First-principles data

## C54 TiSi₂ (space group #70)
r²SCAN results
average DOS within approximately ±0.4 eV of the Fermi level: 0.329 states/eV per atom

## HfMoSe₄ (space group #164), Sb(Se) defect (site 2 of 4), dopant: Sb, 4.17%
PBE+D3(BJ) results
average DOS within approximately ±0.4 eV of the Fermi level: 0.301 states/eV per atom